Computed values

PBE predicts that GaAlSbAs in I212121 has an E_f of -0.28 eV atom⁻¹.
LDA gives Ta2GaAg5 in P-4m2 (remark: doubtful: it includes the strain energy of another functional's geometry) an E_f of 0.33 eV atom⁻¹.
PBEsol gives In2Al2AsSb3 in Pm an E_f of -0.10 eV atom⁻¹.
In the lab, HfSiO4 (hafnon (zircon structure), I41/amd) shows a formation enthalpy of -2050.6 kJ/mol (298 K, drop solution calorimetry). PBE predicts that HfSiO4 in Cmmm has an E_f of -2.89 eV atom⁻¹.